Simulation summary

DFT (PBEsol) run on β-Ga2O3 (space group C2/m, monoclinic), P_i defect, charge +5 finished: distance from P to O (the nearest O) = 1.54 Å, distance from P to O (the 2nd to 4th nearest O) = 1.57 Å